Calculated properties

With r²SCAN+D3(BJ), we obtain for BaS<sub>2</sub> (Cmmm) an E − E(I4/mmm) of 15.38 meV atom⁻¹.
Calculations on fcc Cu with MACE-MPA-0 (machine-learned potential) yield an E − E(I4/mmm) of -34.74 meV atom⁻¹.
Calculations on alpha-quartz SiO<sub>2</sub> with GGA-PBEsol yield an E − E(I4/mmm) of -8.36 meV atom⁻¹.
With GFN1-xTB (tight binding), we obtain for Pd (Cmcm) an E − E(I4/mmm) of 64.11 meV atom⁻¹.
With PBE+U, we obtain for Bi<sub>4</sub>Ti<sub>3</sub>O<sub>12</sub> (C2/m) (remark: doubtful: it includes the strain energy of another functional's geometry) an E − E(I4/mmm) of -27.58 meV atom⁻¹.